W2AgRh in Pmm2, no. 25 / r2SCAN+SOC / formation energy 0.4 eV per atom
Sc4ZrCu in P4/mmm / vdW-DF2 / formation energy -0.1 eV per atom
2H-BaNiO3 in P63/mmc, no. 194, biaxial ε_∥ = -0.75%, (10-10) plane / PBEsol / calculated smallest direct gap 1.124 eV
Cd4HgSeTe4 in I-4 / HSE06 / calculated smallest direct gap 1.142 eV
NbAu in Cmme / r²SCAN / volume 18 Å³ per atom
MgZnSn2O6 in Imm2 / MACE-MPA-0 (machine-learned potential) / volume 17 Å³ per atom
Ba2As in I4/mmm, no. 139 / HSE03 / density of states within about 0.2 eV of the Fermi level 0.435 states/eV per atom
V2CN in P3m1, no. 156, fixed Ta2CN cell / r²SCAN (remark: without LO-TO splitting) / highest zone-center phonon frequency 462 cm⁻¹
AlGaTe3 in Cc, -1% biaxial strain in the (100) plane / HSE06 / volume 32 Å³ per atom
ordered SnS0.25Se0.5Te0.25 in P2/m, no. 10 / LDA / shear modulus (Hill average) 32.98 GPa / Young's modulus (Hill average) 82.94 GPa / Poisson's ratio (Hill average) 0.257 / longitudinal speed of sound in a polycrystal 4.014 km/s / transverse speed of sound in a polycrystal 2.295 km/s / elastic Debye temperature 255.4 K
ordered In0.8Ga0.2P0.6As0.4 in R3m, no. 160, uniaxially strained by +3% along [11-20] / N12 / volume 25 Å³ per atom
BeCd2Se3 in P3m1, no. 156 / PET-OMat-S (machine-learned potential) / volume 26 Å³ per atom